HSE06 run on Cu2LaO4 (I4_1/a), neutral missing oxygen atom, pure-element reservoirs, 28-atom supercell (remark: doubtful: it includes the strain energy of another functional's geometry) finished: defect formation energy = 1.28 eV
r2SCAN run on Zr2ScN3 (P-3m1), (10-10) slab, 8.3 Å thick layer finished: electron work function = 3.99 eV
r²SCAN+SOC run on Nb2CN (P3m1), neutral C vacancy (site 2 of 2), 32-atom cell, from the pure elements finished: defect formation energy = 1.29 eV
HSE06 run on PtSc3C (Imma), neutral missing carbon atom, pure-element reservoirs, 30-atom supercell (remark: doubtful: it includes the strain energy of another functional's geometry) finished: defect formation energy = 1.06 eV